According to DFT-r2SCAN, tetragonal intermetallic LaCu4Be2 (I4/mmm) has a net moment of 0.00 μB per atom.

According to DFT-r2SCAN, tetragonal potassium copper sulfide KCu3S3 (P4/nmm) has a net moment of 0.00 μB per atom.

According to DFT-PBE, half-Heusler SnInLi has a net moment of 0.00 μB per atom.

According to DFT-PBE, monoclinic Co2Mn2As3S (Pm) has a net moment of 0.00 μB per atom.

According to DFT-r2SCAN, Li7N2Cl (R3m) has a net moment of 0.00 μB per atom.

At the r2SCAN+rVV10 level, tetragonal potassium cadmium tin telluride K2CdSnTe4 (I-42m) shows a net moment of 0.00 μB per atom.

At the rev-vdW-DF2 level, monoclinic tantalum telluride Ta2Te3 (C2/m) shows a net moment of 0.00 μB per atom.

At the r2SCAN+rVV10 level, trigonal manganese tungsten oxide Mn2WO6 (P312) shows a net moment of 0.22 μB per atom.

At the r2SCAN+rVV10 level, tetragonal chromium(II) orthosilicate (I41/amd) shows a net moment of 0.00 μB per atom.

At the DFT-PBE level, monoclinic Au2Cd5I10Br2 (C2) shows a net moment of 0.00 μB per atom.

At the DFT-r2SCAN level, orthorhombic magnesium telluromolybdate (P21212) shows a net moment of 0.00 μB per atom.

At the DFT-r2SCAN level, monoclinic Ba2N2H4S (C2/m) shows a net moment of 0.00 μB per atom.

At the DFT-PBE level, Fe3Ti2Nb2O12 (C2/m) shows a net moment of 0.00 μB per atom.

At the DFT-PBE level, Zr3Pt4Si4 (Immm) shows a net moment of 0.00 μB per atom.

At the DFT-r2SCAN level, tetragonal niobium iron phosphide NbFe4P2 (P42/mnm) shows a net moment of 1.25 μB per atom.

At the r2SCAN+rVV10 level, monoclinic RbSmC2O6 (C2/c) (remark: 4f moments left out) shows a net moment of 0.00 μB per atom.

According to DFT-r2SCAN, tetragonal intermetallic Li2Ti3Al5 (P4/mmm) has a net moment of 0.00 μB per atom.

At the HSE06+D3 level, orthorhombic ordered HfBr0.5Cl2.5 (Amm2) shows a net moment of 0.00 μB per atom.

At the DFT-r2SCAN level, cubic intermetallic Cs2Au4Be (F-43m) shows a net moment of 0.00 μB per atom.

According to r2SCAN+U, monoclinic rubidium cobalt oxide Rb2Co2O5 (C2) has a net moment of 0.00 μB per atom.

According to r2SCAN+U, La2CrO2Br4 (P21/m) has a net moment of 0.00 μB per atom.

According to DFT-HSE06, monoclinic Cd3SeS2I4 (Pm) has a net moment of 0.00 μB per atom.

According to r2SCAN+rVV10, Hf2As3PS4 (R3m) has a net moment of 0.00 μB per atom.

According to DFT-PBE, tetragonal magnesium niobium nickel antimonide Mg2NbNi3Sb3 (I-4m2) has a net moment of 0.00 μB per atom.

According to DFT-r2SCAN, TmPd6Sb (P4/mmm) (remark: 4f moments left out) has a net moment of 0.00 μB per atom.

According to DFT-r2SCAN, tetragonal magnesium manganese germanide MgMn2Ge2 (I4/mmm) has a net moment of 0.00 μB per atom.

At the DFT-r2SCAN level, hexagonal intermetallic LaFeZn4 (P63/mmc) shows a net moment of 0.00 μB per atom.

According to DFT-r2SCAN, tetragonal cesium iron cobalt arsenide CsFeCoAs2 (P4/nmm) has a net moment of 0.00 μB per atom.

According to r2SCAN+rVV10, triclinic thallium antimony sulfide (P-1) has a net moment of 0.00 μB per atom.

At the r2SCAN+rVV10 level, monoclinic potassium zirconium tin sulfide K2ZrSnS4 (P2/c) shows a net moment of 0.00 μB per atom.

At the DFT-PBE level, SiAs2O5 (P-421m) shows a net moment of 0.00 μB per atom.

According to DFT-r2SCAN, tetragonal lithium thallium gallium oxide LiTl4GaO4 (I-4) has a net moment of 0.00 μB per atom.